DFT results

## CaCu2O4 (Pmna)
PET-OMAD-S (machine-learned potential) results
remark: without LO-TO splitting
top zone-centre optical mode: 701 cm-1

## hexagonal FeSi (P6/mmm, no. 191)
PBEsol+DMFT results
largest local d moment surviving at long times in the paramagnet: 0.851 μB
max. d-shell μ_inst: 1.828 μB
quasiparticle mass enhancement: 2.271

## tetragonal TaRhCoZn (I-4m2, no. 119), at 20 GPa
r2SCAN meta-GGA results
cell volume per atom: 13 Å^3/atom

## orthorhombic BeZnTe2 (Pmn2_1, no. 31)
r2SCAN+D3(BJ)-ATM results
direction-averaged optical dielectric constant: 7.368
zero-frequency electronic refractive index (directional average): 2.714

## epsilon-InSe, -3% uniaxial strain along [0001]
r2SCAN+D3(BJ) results
lowest zone-centre optic mode frequency (negative when imaginary): 22.89 cm-1

## tetragonal CaCuPtSi2 (I-4m2, no. 119)
DFT (PBEsol) results
lowest zone-centre optic mode frequency (negative when imaginary): 95.69 cm-1

## monoclinic BaBi2S3O3 (Cm, no. 8)
GW (G₀W₀@HSE06) results
theoretical band gap: 1.7 eV

## MgHg3S2Te2 (Amm2)
HISS results
cell volume per atom: 29 Å^3/atom

## orthorhombic CsPSSe2 (Immm, no. 71), +0.8% uniaxial strain along [100]
r2SCAN meta-GGA results
remark: without LO-TO splitting
top zone-centre optical mode: 517 cm-1

## wurtz-stannite AgCd2GaSe4
MACE-MPA-0 (machine-learned potential) results
isotropic shear modulus μ (Hill approximation): 14.07 GPa
VRH Young's modulus: 37.96 GPa
Voigt-Reuss-Hill Poisson ratio ν_VRH: 0.349
polycrystalline longitudinal sound velocity: 3.381 km/s
transverse sound velocity v_t of the polycrystalline aggregate: 1.628 km/s
elastic Debye temperature θ_D: 179.2 K

## rhombohedral In3Ga2As4Sb (R3m, no. 160), -1% biaxial strain in the (0001) plane
HSE06 hybrid DFT results
strain energy E_s: 2.069 meV per atom
avg. in-plane stress (+ = tension): -1.270 GPa

## orthorhombic La2Sn3SiSb2 (Fmmm, no. 69)
r2SCAN meta-GGA results
remark: doubtful
density of states within about 0.4 eV of the Fermi energy: 0.572 states/eV per atom

## NiSi2 (Fm-3m), +3% uniaxial strain along [110], other dimensions held
r2SCAN meta-GGA results
⟨d_NN⟩: 2.343 Å
shortest Si nearest-neighbour distance: 2.343 Å
longest Si bond length in the first coordination shell: 2.369 Å

## hexagonal ScC2 (P6/mmm, no. 191)
AM05 results
cell volume per atom: 8 Å^3/atom

## NaLaSe2 (R-3m)
HSE06 hybrid DFT results
theoretical band gap: 2.9 eV

## trigonal InGa3Te3S (P3m1, no. 156), at 1.5 GPa
optB86b-vdW results
theoretical minimum direct energy gap: 0.495 eV